We ran HSE06+D3 on orthorhombic indium oxyiodide (space group Pmmn, orthorhombic) and found that its calculated E_gap is 2.21 eV. When trigonal K3Sc(BO3)2 (space group P-3m1, trigonal) is calculated with HSE06 hybrid DFT, the calculated E_gap is 4.51 eV.